Computed values

crystal  system  method  mean Born effective charge of N (perpendicular to c) [e]  mean Born effective charge of N (along c) [e]
wurtzite Al$_{0.67}$Sc$_{0.33}$N with 16.7% La on the cation sublattice  (0001) film at +2% biaxial strain, one quasi-random Al24Sc16La8N48 cell  r2SCAN+rVV10  -3.01  -3.16
wurtzite GaN alloyed with Ca and Zr at 16.7% and 16.7% of the cation sites, respectively  stress-free, one quasi-random Ga32Ca8Zr8N48 cell  r2SCAN+rVV10  -2.82  -2.94
wurtzite GaN alloyed with Zn and Ti at 8.33% and 8.33% of the cation sites, respectively  (0001) film at +2% biaxial strain, one quasi-random Ga40Zn4Ti4N48 cell  r2SCAN+rVV10  -2.71  -2.89
wurtzite Al0.67Sc0.33N with Y on 4.17% of the cation sites  stress-free, one quasi-random Al30Sc16Y2N48 cell  r2SCAN+rVV10  -2.79  -2.95
wurtzite AlN alloyed with Zn and Hf at 8.33% and 8.33% of the cation sites, respectively  stress-free, one quasi-random Al40Zn4Hf4N48 cell  r2SCAN+rVV10  -2.59  -2.79
wurtzite GaN alloyed with Ca and Ti at 8.33% and 8.33% of the cation sites, respectively  (0001) film at -2% biaxial strain, one quasi-random Ga40Ca4Ti4N48 cell  r2SCAN+rVV10  -2.70  -2.87
wurtzite AlN alloyed with Zn and Si at 12.5% and 12.5% of the cation sites, respectively  stress-free, one quasi-random Al36Zn6Si6N48 cell  r2SCAN+rVV10  -2.54  -2.68
wurtzite AlN alloyed with Ca and Hf at 16.7% and 16.7% of the cation sites, respectively  (0001) film at +2% biaxial strain, one quasi-random Al32Ca8Hf8N48 cell  r2SCAN+rVV10  -2.70  -2.88
wurtzite AlN alloyed with Ga and Lu at 8.33% and 8.33% of the cation sites, respectively  stress-free, one quasi-random Al40Ga4Lu4N48 cell  r2SCAN+rVV10  -2.59  -2.73
wurtzite Al0.67Sc0.33N with Ti on 6.25% of the cation sites and compensating vacancies on 2.08% of the cation sites  stress-free, one quasi-random Al28Sc16Ti3N48 cell  r2SCAN+rVV10  -2.82  -3.03
wurtzite Ga$_{0.75}$Sc$_{0.25}$N with 4.17% In on the cation sublattice  stress-free, one quasi-random Ga34Sc12In2N48 cell  r2SCAN+rVV10  -2.78  -2.92
wurtzite Ga$_{0.75}$Sc$_{0.25}$N with 16.7% Gd on the cation sublattice  stress-free, one quasi-random Ga28Sc12Gd8N48 cell  r2SCAN+rVV10  -2.90  -3.06
wurtzite AlN alloyed with Mg and Ti at 16.7% and 16.7% of the cation sites, respectively  (0001) film at +2% biaxial strain, one quasi-random Al32Mg8Ti8N48 cell  r2SCAN+rVV10  -2.65  -2.87
wurtzite Al0.75Sc0.25N with Ga on 16.7% of the cation sites  (0001) film at -2% biaxial strain, one quasi-random Al28Sc12Ga8N48 cell  r2SCAN+rVV10  -2.71  -2.83
wurtzite GaN alloyed with Zn and Si at 4.17% and 4.17% of the cation sites, respectively  stress-free, one quasi-random Ga44Zn2Si2N48 cell  r2SCAN+rVV10  -2.63  -2.76
wurtzite AlN with Zn on 12.5% of the cation sites and Ge on 12.5% of the cation sites  stress-free, one quasi-random Al36Zn6Ge6N48 cell  r2SCAN+rVV10  -2.54  -2.68
wurtzite AlN alloyed with Mg and Zr at 4.17% and 4.17% of the cation sites, respectively  stress-free, one quasi-random Al44Mg2Zr2N48 cell  r2SCAN+rVV10  -2.57  -2.74
wurtzite-type Al$_{0.75}$Sc$_{0.25}$N containing Hf at 18.8% of cation sites and charge-balancing cation vacancies at 6.25% of cation sites  stress-free, one quasi-random Al24Sc12Hf9N48 cell  r2SCAN+rVV10  -2.84  -3.28
wurtzite GaN alloyed with Mg and Ge at 25% and 25% of the cation sites, respectively  stress-free, one quasi-random Ga24Mg12Ge12N48 cell  r2SCAN+rVV10  -2.56  -2.68
wurtzite AlN with Zn on 8.33% of the cation sites and Ti on 8.33% of the cation sites  (0001) film at -3% biaxial strain, one quasi-random Al40Zn4Ti4N48 cell  r2SCAN+rVV10  -2.58  -2.77
wurtzite AlN with Mg on 25% of the cation sites and Hf on 25% of the cation sites  stress-free, one quasi-random Al24Mg12Hf12N48 cell  r2SCAN+rVV10  -2.68  -2.93
wurtzite AlN alloyed with Mg and Si at 12.5% and 12.5% of the cation sites, respectively  stress-free, one quasi-random Al36Mg6Si6N48 cell  r2SCAN+rVV10  -2.52  -2.67
wurtzite Al0.75Sc0.25N with La on 2.08% of the cation sites  stress-free, one quasi-random Al35Sc12LaN48 cell  r2SCAN+rVV10  -2.74  -2.89
wurtzite GaN alloyed with Mg and Ti at 8.33% and 8.33% of the cation sites, respectively  (0001) film at +2% biaxial strain, one quasi-random Ga40Mg4Ti4N48 cell  r2SCAN+rVV10  -2.70  -2.87